We ran GW (G0W0@HSE06) on BGeLiO₄ (I4̄) (lattice parameters set to LiBSiO₄ values) and found that its theoretical minimum direct energy gap is 8.949 eV.

We ran HSE06+D3(BJ) on B₄CCl₆O (R3m) and found that its theoretical minimum direct energy gap is 5.440 eV.